Calculated properties

## NH3-aided aqueous reaction of water with the SiO2 model cluster Si(OH)F2-OSi(OH)3 that breaks the Si–O bond, 3 additional explicit water molecules, 1 M etchant, associative mechanism
B3LYP-D4/C-PCM results
remark: this method missed its lab check
Gibbs energy rise at 25 °C (between the two points that set ωB97M-V's barrier): 48.8 kJ/mol